4H-SiC, B(Si)–Ga(Si) center, 4H polytype, charge -1, spin 1/2, on the hexagonal site of Si and the hexagonal site of Si, about C1 symmetry, nucleus: Si with 4 C at 1.89 to 1.90 Å, 1.89 Å from the atom with the most spin | HSE (remark: the isotropic part lacks core polarization) | isotropic ²⁹Si hyperfine coupling a 24.5 MHz | axial ²⁹Si hyperfine coupling b (A∥ = a + 2b) -1.44 MHz
Si, Se(Si)–Sn(Si) center, charge +1, spin 1/2, about C3v symmetry, nucleus: Si with 4 Si at 2.35 to 2.36 Å, 3.7 Å from the atom with the most spin, mean of 6 alike | HSE (remark: probably depends on the cell's size; the isotropic part lacks core polarization) | isotropic ²⁹Si hyperfine coupling a -13.7 MHz | axial ²⁹Si hyperfine coupling b (A∥ = a + 2b) -0.77 MHz
HfSiO4 (I41/amd, no. 141), B(Si)–V(O) center, charge 0, spin 1/2, about Cs symmetry, nucleus: Si with 4 O at 1.62 to 1.64 Å, 2.95 Å from the atom with the most spin | DD-PBE0 on HSE06 geometries (remark: the isotropic part lacks core polarization) | isotropic ²⁹Si hyperfine coupling a -34.0 MHz | axial ²⁹Si hyperfine coupling b (A∥ = a + 2b) -0.86 MHz
Si2N2O (Cmc21, no. 36), substitutional vanadium impurity at the Si site, charge -2, spin 3/2, about C1 symmetry, nucleus: Si with 1 O at 1.63 Å and 3 N at 1.63 to 1.75 Å, 3.06 Å from the atom with the most spin | r2SCAN on HSE06 geometries (remark: the isotropic part lacks core polarization) | isotropic ²⁹Si hyperfine coupling a -10.7 MHz | axial ²⁹Si hyperfine coupling b (A∥ = a + 2b) 0.51 MHz
quartz (SiO2) (P3221, no. 154), Ga(Si)–Cu(i) center, charge +1, spin 1/2, about C1 symmetry, nucleus: Si with 4 O at 1.59 to 1.64 Å, 2.82 Å from the atom with the most spin | r2SCAN on HSE06 geometries (remark: the isotropic part lacks core polarization) | isotropic ²⁹Si hyperfine coupling a 3.88 MHz | axial ²⁹Si hyperfine coupling b (A∥ = a + 2b) 0.58 MHz
zinc blende SiGe, point defect Ni(Si), an ordered alloy, charge -2, spin 1, about C3v symmetry, nucleus: Si with 4 Ge at 2.37 to 2.41 Å, 3.84 Å from the atom with the most spin, mean of 3 alike | r2SCAN on HSE06 geometries (remark: the isotropic part lacks core polarization) | isotropic ²⁹Si hyperfine coupling a -10.9 MHz | axial ²⁹Si hyperfine coupling b (A∥ = a + 2b) -1.43 MHz